Calculated properties

## SnO$_2$ with an amorphous structure, one Ar atom, at one cell's bottleneck, centred 1.53 Å from the nearest atom of the undisturbed glass, closest contact Ar to O 2.51 Å, at the transition state
r2SCAN+rVV10 results
remark: a learned potential made the glass; bonds of the glass change; what the saddle joins is unconfirmed; a lower path may be missing; the top is approximate, as no saddle converged
highest harmonic frequency of the guest (host atoms fixed): 300 cm^-1
2nd highest harmonic frequency of the guest (host atoms fixed): 250 cm^-1

## B1 magnesia, Ti-on-Mg substitution complexed with a vacant Mg site, in its lowest form at each charge
HSE06 results
remark: not checked against measurements
relaxation volume in charge state 0: 0.9 Å3
lowest (most negative or least positive) strain derivative of the formation energy among defect orientations, (001) biaxial tension, q = 0: -23 meV/%
upper bound over defect orientations of the formation energy change per unit tensile biaxial strain in the (001) plane, defect charge 0: 9 meV/%
strain derivative of the defect formation energy for uniaxial stress along [110] (tensile strain positive), charge state 0, minimum over defect orientations: -11 meV/%
maximum ∂E$_{form}$/∂ε over orientations, uniaxial tension along [110] with lateral relaxation, charge state 0: 13 meV/%

## hexagonal gallium(III) nitride, Mn-on-Ga substitution complexed with a vacant N site, charge +1, spin 2, about Cs symmetry, nucleus: Mn with 3 N at 1.92 to 1.93 Å, part of the defect and with the most spin
HSE06 results
remark: transition-metal guests' couplings missed their lab check; the orbital term is left out, and may be large
isotropic hyperfine constant a of ⁵⁵Mn: -33.4 MHz
axial hyperfine constant b(⁵⁵Mn) (A∥ = A$_{iso}$ + 2b): 18.6 MHz

## amorphous indium gallium oxide with an atomic In:Ga ratio of 1:2, O atom (of a hydroxyl; neighbours Ga at 1.97 Å (which has 4 O), In at 2.21 Å (6 O), In at 2.42 Å (6 O); H at 0.995 Å; 1.0 Å from the defect) at interstitial H (charge +1; as a hydroxyl; nearest metals Ga at 2.3 Å, In at 2.6 Å, In at 2.6 Å, Ga at 2.7 Å and Ga at 2.7 Å), 1 eV broadening, energy scale calibrated to ZnO's measured peak
r2SCAN with half a core hole results
remark: not checked against measurements; a learned potential made the glass
X-ray absorption cross-section σ at O K-edge peak 1 of 2: 0.74 Mb
O K-edge absorption cross section at the 2nd of 2 peaks: 1.84 Mb

## layered hexagonal (held flat) ZnO with Li on 25% of the cation sites and Ga on 25% of the cation sites, stress-free, one quasi-random Zn24Li12Ga12O48 cell
HSE06 on r2SCAN+rVV10 geometries results
remark: this method missed its lab check
computed VBM–CBM gap (counting any defect levels): 2.05 eV

## diffusion of the interstitial O along the coincidence interface of tetragonal WSi2(110) with N-terminated TiN(111), matched at 4:9 surface cells, rotated by 0.2°, TiN strained by 1.2% and 0.4%
RPBE results
remark: the same calculation in r2SCAN missed its lab check; an idealized interface; some host atoms leave their sites in the lowest form
migration barrier along [$\bar{1}$11]: 1.33 eV
E$_a$ for in-plane migration perpendicular to [$\bar{1}$11]: 1.33 eV
minimum migration barrier over directions, relative to the bulk value: 0.45 eV
migration barrier in the easiest direction minus the bulk's, plus the segregation energy: -3.34 eV

## amorphous In-Ga-Zn oxide (In:Ga:Zn = 2:1:3), O atom (bonded to 2 In and 2 Zn; 3.31 Å from the defect) at an O vacancy holding one H (charge +1; as H on metal; the missing O was bonded to 2 In and 2 Zn; nearest metals Zn at 2.0 Å, In at 2.1 Å, In at 2.4 Å, Zn at 2.5 Å and Zn at 3.5 Å)
r2SCAN results
remark: such values missed their lab check; a learned potential made the glass
C_Q(¹⁷O): 3.32 MHz
asymmetry parameter of the nuclear quadrupole interaction: 0.57

## OsAl (Pm$\bar{3}$m), vacancy-mediated migration of Y, on Os's site, paired with a vacancy of Os
PBEsol on r2SCAN geometries results
remark: not checked against measurements; an upper bound; activation energies built on it missed their lab check
E$_m$ (3D): 2.86 eV
highest transition-state energy among the impurity hops, referenced to the ground-state impurity–vacancy complex: 1.01 eV